DFT results

Within DFT-r2SCAN, a neutral vacancy on the C sublattice (site 5 of 6) in SnSi5C6 (space group Cm) (cell size N_atoms = 24) (remark: doubtful) is found to have a net spin magnetization integrated over the cell of 0.392 μB and a largest atomic spin magnetic moment of 0.110 μB.
Within DFT-r2SCAN, a neutral vacancy on the Sc sublattice (site 1 of 2) in YSc4N5 (space group C2/m) (cell size N_atoms = 30) (remark: doubtful: the moment doesn't fit the electron count, so bands are partly filled on this k-mesh) is found to have a net spin magnetization integrated over the cell of 1.835 μB and a largest atomic spin magnetic moment of 0.305 μB.